r2SCAN+rVV10 run on COS on am-SiO2 with a surface OH concentration of 4.1×10¹⁴ cm⁻², coverage 0.69 per nm², intact (remark: one small patch, and a learned potential made the glass; the surface is metastable, as it has a lower form) finished: deformation energy of the surface = 0.06 eV, deformation energy of the adsorbate = 0.01 eV, interaction energy of the deformed adsorbate and surface = -0.53 eV, nonlocal dispersion term of the adsorption energy = -0.20 eV, zero-point energy change on adsorption = 0.02 eV, highest harmonic wavenumber of the adsorbate = 2070 cm-1